DFT results

La2Pd2SiAs (P-6m2) by r²SCAN => DOS within ~0.2 eV of E_F 0.489 states/eV per atom, Drude plasma energy ħω_p averaged over directions 3.118 eV, intraband plasma energy for polarisation parallel to the basal plane 3.784 eV, c-axis unscreened plasma energy 0.733 eV, product of resistivity and electron mean free path, averaged over directions 27.85 10⁻¹⁶ Ω m², resistivity–mean free path product in the basal plane 18.92 10⁻¹⁶ Ω m²
MgZnCdSnSe4 (I-4) by Hartree-Fock (remark: doubtful: the cell is unstable against strain in DFT) => single-crystal elastic constant C11 55.92 GPa, single-crystal elastic constant C12 37.12 GPa, single-crystal elastic constant C13 38.44 GPa, single-crystal elastic constant C33 58.92 GPa, single-crystal elastic constant C44 -59.12 GPa
Tl3SbSe3 (R3m) by TPSSh => calculated direct gap E_g,dir 1.387 eV
Sr2AuSi (Amm2) by MACE-MPA-0 (machine-learned potential) => lowest zone-centre optic mode frequency (negative when imaginary) 57.36 1/cm
rubidium beryllium arsenide (RbBe4As3) (P4/mmm) by GGA-PBEsol => atomic volume 18 Å^3/atom
PtPdAgSi (P4mm) by MS-PBEl => ΔE_f -0.4 eV per atom
Ti6CN5 (R32) by HSE (remark: doubtful) => ΔE_f -1.3 eV per atom
Mg3BN3 (P4/mmm) by TPSS => ΔE_f -0.9 eV per atom